First-principles data

| Compound | Case | Method | Remark | Result |
|---|---|---|---|---|
| HfO2 (amorphous, bare surface) | O atom (in C2H3O2; bonded to C; accepting an H bond from O) of reacted acetic acid (split into C2H3O2 (on Hf) and H (on O)), surface concentration Γ = 0.84 nm⁻² | r²SCAN ΔSCF on r²SCAN+rVV10 geometries | its lab check passed, but had no case like this; one small patch, and a learned potential made the glass; other products may be lower | O 1s binding energy (referenced to the vacuum level of the adsorbate-free surface, calibrated to one measured line) 536.95 eV; E_B(O 1s) − E_B(substrate O 1s) 1.35 eV; O 1s core-level shift excluding final-state screening, relative to the same line of the substrate 0.03 eV; final-state (screening) contribution to the O 1s binding energy shift from the substrate line 1.32 eV |
| hydroxylated α-Al2O3(0001) surface with 5.1 terminal and 5.1 bridging OH groups per nm² | surface O atom (bonded to 3 Al; accepting an H bond from O; 2.3 Å below the adsorbate-free surface's top heavy atom) beside intact adsorbed EtOH, surface concentration Γ = 0.73 nm⁻² | HSE06 ΔSCF on r²SCAN+rVV10 geometries | a bond of the surface opens | O 1s binding energy (referenced to the vacuum level of the adsorbate-free surface, calibrated to one measured line) 536.39 eV; E_B(O 1s) − E_B(substrate O 1s) -0.10 eV |